r2SCAN gives HfZrPt12In2 (I4/mmm) a crystal density of 18.23 g/cm3, an avg. NN distance rNN of 2.816 angstrom, a lattice parameter a of 5.688 angstrom, a length of lattice vector c of 16.00 angstrom and a mean Pt-site bond distance (CN = 12) of 2.839 angstrom.
PBEsol gives orthorhombic Mn2FeAl5 (Amm2, #38) a crystal density of 4.720 g/cm3, an avg. NN distance rNN of 2.586 angstrom, a lattice parameter a of 5.320 angstrom, a lattice constant b of 5.321 angstrom, a length of lattice vector c of 14.95 angstrom and a mean Fe-site bond distance (CN = 12) of 2.655 angstrom.
r2SCAN predicts that orthorhombic TaSiC2 (Pmm2, #25) has a crystal density of 8.354 g/cm3, an avg. NN distance rNN of 1.822 angstrom, a lattice parameter a of 2.586 angstrom, a lattice constant b of 2.895 angstrom, a length of lattice vector c of 6.187 angstrom and a mean Ta-site bond distance (CN = 2) of 2.317 angstrom.
r2SCAN predicts that tetragonal Sr2Ag2CuO2Se2 (I4/mmm, #139) has a crystal density of 6.520 g/cm3, an avg. NN distance rNN of 2.484 angstrom, a lattice parameter a of 4.030 angstrom, a length of lattice vector c of 20.21 angstrom and a mean Cu-site bond distance (CN = 4) of 2.015 angstrom.